We ran r2SCAN meta-GGA on a-(SnO2)0.83(In2O3)0.117(Ga2O3)0.053 (remark: a learned potential made the glass) and found that its static dielectric constant ε0 is 15.5. When a-Hf0.86Y0.14O0.772N0.772 is calculated with r2SCAN meta-GGA (remark: a learned potential made the glass), the static dielectric constant ε0 is 22.9. We ran r2SCAN meta-GGA on a-(ZrO2)0.51(SiO2)0.35(HfO2)0.14 (remark: a learned potential made the glass) and found that its static dielectric constant ε0 is 14.7. We ran r2SCAN+rVV10 on a-Ga2O3 (remark: a learned potential made the glass) and found that its dens. is 5.257 g/cm^3, its elastic modulus (E) is 115 GPa, its mean cation coordination number is 4.60, its average distance between bonded atoms is 1.892 Å and its formation energy per atom is -2.00 eV/atom. We ran r2SCAN with HSE06's shift on amorphous 32.5Al2O3·37.1SiO2·30.5HfO2 (remark: a learned potential made the glass) and found that its theoretical Tauc gap is 5.96 eV and its n at 633 nm is 1.722. We ran r2SCAN+rVV10 on a-C93H7 (at.%, density 2.408 g/cm³) (remark: a learned potential made the glass) and found that its elastic modulus (E) is 317 GPa, its mean coordination number is 3.21, its average distance between bonded atoms is 1.447 Å, its formation energy per atom is 0.523 eV/atom and its pressure is 4.7 GPa. We ran r2SCAN+rVV10 on a-Ge25Sb34Te41 (remark: a learned potential made the glass) and found that its dens. is 5.800 g/cm^3, its elastic modulus (E) is 27.4 GPa, its mean coordination number is 2.93, its average distance between bonded atoms is 2.783 Å and its formation energy per atom is 0.0681 eV/atom. When amorphous 68.2La2O3·18.7Al2O3·13.1HfO2 is calculated with r2SCAN meta-GGA (remark: a learned potential made the glass), the static dielectric constant ε0 is 21.5.